First-principles data

With DFT (r2SCAN), we obtain for trigonal BaSrAsI in P3̄m1 a density of 4.51 g/cm³, an energy above competing phases of 13 meV/atom and a cohesive energy of 3.71 eV/atom.

With r2SCAN+rVV10, we obtain for hexagonal Na₃Mo₂Br₉ in P6̄2m an energy of formation of -1.1 eV per atom.